First-principles data

Q: What does DFT-HSE06 give for tin-site iron in rutile SnO₂ (charge -1, spin 5/2, about D2h symmetry, nucleus: O with 2 Sn at 2.03 to 2.04 Å and 1 Fe at 2.04 Å, 2.04 Å from the atom with the most spin, mean of 4 alike)?
A: The isotropic part of the ¹⁷O hyperfine tensor is -12.0 MHz, the anisotropic part b of the ¹⁷O hyperfine interaction (A∥ = a_iso + 2b) is -2.37 MHz, the ¹⁷O quadrupole coupling constant is 5.81 MHz, the nuclear quadrupole coupling asymmetry η is 0.53, the integrated spin magnetization in the atom's Voronoi volume is 0.099 electrons and the local s-channel spin population (PAW-sphere projection) is 0.007 electrons.

Task: estimate the DD-PBE0 on HSE06 geometries result for silicon-site arsenic neighboring silicon-site arsenic in low quartz (SiO₂) (charge +1, spin 1/2, about C1 symmetry, nucleus: O with 2 As at 1.68 to 2.00 Å, 2.0 Å from the atom with the most spin) (remark: this charge is never the stable one).
Answer: isotropic part of the ¹⁷O hyperfine tensor -160 MHz, anisotropic part b of the ¹⁷O hyperfine interaction (A∥ = a_iso + 2b) -43.7 MHz, ¹⁷O quadrupole coupling constant -8.61 MHz and integrated spin magnetization in the atom's Voronoi volume 0.259 electrons

Task: estimate the PBEsol on HSE06 geometries result for hafnium-site ruthenium in monoclinic HfO₂ in P2₁/c, monoclinic (charge -3, spin 1/2, about C1 symmetry, nucleus: O with 2 Hf at 1.93 to 1.94 Å, 3.13 Å from the atom with the most spin) (remark: this charge is never the stable one).
Answer: isotropic part of the ¹⁷O hyperfine tensor -2.66 MHz, anisotropic part b of the ¹⁷O hyperfine interaction (A∥ = a_iso + 2b) -1.10 MHz, ¹⁷O quadrupole coupling constant 1.11 MHz and integrated spin magnetization in the atom's Voronoi volume 0.008 electrons

Task: estimate the r2SCAN on HSE06 geometries result for Zr on Al's site in alpha-Al2O3 in R-3c (charge 0, spin 1/2, about C1 symmetry, nucleus: O with 3 Al at 1.83 to 1.99 Å and 1 Zr at 2.19 Å, 2.19 Å from the atom with the most spin) (remark: in a test radical the isotropic part was over 25% off the all-electron value).
Answer: isotropic part of the ¹⁷O hyperfine tensor -10.9 MHz and anisotropic part b of the ¹⁷O hyperfine interaction (A∥ = a_iso + 2b) -3.29 MHz

Q: What does DFT-HSE06 give for indium-site scandium in cubic In₂O₃ (charge +1, spin 1/2, on the In site with 6 O at a mean 2.19 Å, about C1 symmetry, nucleus: O with 1 Sc at 2.19 Å and 3 In at 2.21 to 2.52 Å, with the most spin)?
A: The isotropic part of the ¹⁷O hyperfine tensor is -41.0 MHz, the anisotropic part b of the ¹⁷O hyperfine interaction (A∥ = a_iso + 2b) is -111 MHz, the ¹⁷O quadrupole coupling constant is -12.7 MHz, the nuclear quadrupole coupling asymmetry η is 0.09, the integrated spin magnetization in the atom's Voronoi volume is 0.734 electrons and the local s-channel spin population (PAW-sphere projection) is 0.011 electrons.

Q: What does DD-PBE0 on HSE06 geometries give for O on N's site next to a vacancy of Ga in wurtzite GaN in P63mc (charge 0, spin 1, about Cs symmetry, nucleus: O with 3 Ga at 1.90 to 1.91 Å, part of the defect, 3.61 Å from the atom with the most spin) (remark: the ground state is unsure)?
A: The isotropic part of the ¹⁷O hyperfine tensor is 0.71 MHz, the anisotropic part b of the ¹⁷O hyperfine interaction (A∥ = a_iso + 2b) is -0.26 MHz, the ¹⁷O quadrupole coupling constant is 5.76 MHz and the integrated spin magnetization in the atom's Voronoi volume is 0.002 electrons.

Q: What does DFT-HSE06 give for Al on Ga's site next to interstitial F in InGaZnO4 in P2/m (Ga and Zn ordered in rows, charge +2, spin 3/2, about C1 symmetry, nucleus: O with 1 Ga at 1.85 Å and 1 Al at 1.96 Å, with the most spin)?
A: The isotropic part of the ¹⁷O hyperfine tensor is -16.6 MHz, the anisotropic part b of the ¹⁷O hyperfine interaction (A∥ = a_iso + 2b) is -37.9 MHz, the ¹⁷O quadrupole coupling constant is -12.0 MHz, the nuclear quadrupole coupling asymmetry η is 0.35, the integrated spin magnetization in the atom's Voronoi volume is 0.734 electrons and the local s-channel spin population (PAW-sphere projection) is 0.011 electrons.

Q: What does DFT-HSE06 give for oxygen-site fluorine in monoclinic ZrO₂ in P2₁/c, monoclinic (charge 0, spin 1/2, on the O site with 3 Zr at a mean 2.09 Å, about C1 symmetry, nucleus: O with 4 Zr at 2.14 to 2.29 Å, 2.14 Å from the atom with the most spin)?
A: The isotropic part of the ¹⁷O hyperfine tensor is 0.40 MHz, the anisotropic part b of the ¹⁷O hyperfine interaction (A∥ = a_iso + 2b) is -6.44 MHz, the ¹⁷O quadrupole coupling constant is 0.39 MHz, the nuclear quadrupole coupling asymmetry η is 0.57, the integrated spin magnetization in the atom's Voronoi volume is 0.075 electrons and the integrated p spin density inside the atomic PAW sphere is 0.016 electrons.

Q: What does DFT-HSE06 give for oxygen-site nitrogen neighboring oxygen-site fluorine in β-Ga₂O₃ (charge +1, spin 1/2, on the O site with 3 Ga at a mean 1.91 Å and the O site with 3 Ga at a mean 1.87 Å, about C1 symmetry, nucleus: O with 3 Ga at 1.84 to 1.97 Å, 2.69 Å from the atom with the most spin)?
A: The isotropic part of the ¹⁷O hyperfine tensor is -19.7 MHz, the anisotropic part b of the ¹⁷O hyperfine interaction (A∥ = a_iso + 2b) is -8.95 MHz, the ¹⁷O quadrupole coupling constant is 5.52 MHz, the nuclear quadrupole coupling asymmetry η is 0.02, the integrated spin magnetization in the atom's Voronoi volume is 0.051 electrons and the local s-channel spin population (PAW-sphere projection) is 0.003 electrons.

Task: estimate the DD-PBE0 on HSE06 geometries result for Cu on Zn's site next to F on O's site in wurtzite ZnO in P63mc (charge +1, spin 1/2, about Cs symmetry, nucleus: O with 1 Cu at 1.90 Å and 3 Zn at 1.99 to 2.00 Å, 1.9 Å from the atom with the most spin).
Answer: isotropic part of the ¹⁷O hyperfine tensor -40.5 MHz, anisotropic part b of the ¹⁷O hyperfine interaction (A∥ = a_iso + 2b) -18.1 MHz, ¹⁷O quadrupole coupling constant -2.35 MHz and integrated spin magnetization in the atom's Voronoi volume 0.102 electrons

Task: estimate the DFT-HSE06 result for titanium-site germanium in anatase (TiO₂) (charge +1, spin 1/2, about Cs symmetry, nucleus: O with 1 Ge at 1.97 Å and 2 Ti at 2.09 to 2.30 Å, with the most spin).
Answer: isotropic part of the ¹⁷O hyperfine tensor -52.4 MHz, anisotropic part b of the ¹⁷O hyperfine interaction (A∥ = a_iso + 2b) -129 MHz, ¹⁷O quadrupole coupling constant -13.5 MHz, nuclear quadrupole coupling asymmetry η 0.45, integrated spin magnetization in the atom's Voronoi volume 0.874 electrons and local s-channel spin population (PAW-sphere projection) 0.013 electrons

Q: What does PBEsol on HSE06 geometries give for hafnium-site iron in ordered Hf₀.₅Zr₀.₅O₂ in Pc, monoclinic (polar orthorhombic phase, Hf and Zr in alternate (001) planes, charge +2, spin 2, about C1 symmetry, nucleus: O with 1 Fe at 1.88 Å, 1 Hf at 2.16 Å and 1 Zr at 2.33 Å, 1.88 Å from the atom with the most spin) (remark: a lower, rearranged state exists; the ground state is unsure)?
A: The isotropic part of the ¹⁷O hyperfine tensor is -8.86 MHz, the anisotropic part b of the ¹⁷O hyperfine interaction (A∥ = a_iso + 2b) is -17.0 MHz and the integrated spin magnetization in the atom's Voronoi volume is 0.417 electrons.